{"compound": "Na5LuMo4O16", "space_group": "I41/a, No. 88", "method": "r²SCAN", "formation energy [eV/atom]": -2.41}
{"compound": "LiTlPuCl5", "space_group": "C2/c, No. 15", "method": "r2SCAN+rVV10", "formation energy [eV/atom]": -2.04}
{"compound": "Mg2Rh4SnGe", "space_group": "P4/mmm", "method": "r²SCAN", "formation energy [eV/atom]": -0.64}
{"compound": "Cs2PuCl5", "space_group": "Pnma, No. 62", "method": "r2SCAN+U", "formation energy [eV/atom]": -2.41}
{"compound": "Fe2GaSi", "space_group": "P4/mmm, No. 123", "method": "r²SCAN", "formation energy [eV/atom]": -0.06}
{"compound": "IrAgBi6", "space_group": "C2/m, No. 12", "method": "r2SCAN+rVV10", "formation energy [eV/atom]": 0.09}
{"compound": "Y2Ni3", "space_group": "Cmce, No. 64", "method": "r²SCAN", "formation energy [eV/atom]": -0.36}
{"compound": "Ra4AmO5", "space_group": "I4", "method": "r²SCAN", "formation energy [eV/atom]": -2.55}
{"compound": "Co3CuGa4", "space_group": "P4/mmm, No. 123", "method": "r²SCAN", "formation energy [eV/atom]": -0.14}
{"compound": "YMg2Sn3", "space_group": "Cmmm, No. 65", "method": "r²SCAN", "formation energy [eV/atom]": -0.37}
{"compound": "Zr2WRu5B2", "space_group": "P4/mbm, No. 127", "method": "r²SCAN", "formation energy [eV/atom]": -0.62}
{"compound": "LaScGa", "space_group": "Pnma", "method": "r²SCAN", "formation energy [eV/atom]": -0.54}